Computed values

| Compound | Space group | Functional | Result |
|---|---|---|---|
| HfCeSr2As4 | P2/m | r2SCAN+rVV10 | electron effective mass along b 0.36 m_e; effective mass of electrons at an angle of 5° to [101] 0.49 m_e; effective mass of electrons at an angle of 7° to [10−1] 1.9 m_e |
| AgAsSe | Pnma | r2SCAN+rVV10 | centroid of the occupied Se 4p PDOS (E_F = 0) -3.47 eV |
| CuLa2RbS4 | Cmcm | r2SCAN+rVV10 | cell volume per atom 26.1 Å^3/atom |
| EuRuOsP2 | I-4m2 | DFT (r2SCAN) | dip position in the reflection spectrum 460 nm; reflectance at the dip 40 % |
| BiSc8Sb5 | I-4 | DFT (r2SCAN) | formation energy -0.97 eV atom⁻¹ |
| SrFeC2O6 | P-1 | hybrid DFT (HSE06) | calculated energy band gap 3.94 eV |
| SnIr5Hf2 | Pbam | DFT (r2SCAN) | average Bader charge of Hf 1.88 e; average Bader charge of Ir -0.89 e; average Bader charge of Sn 0.67 e |
| MgSr2Se3 | Pnma | r2SCAN+rVV10 | formation energy -2.03 eV atom⁻¹ |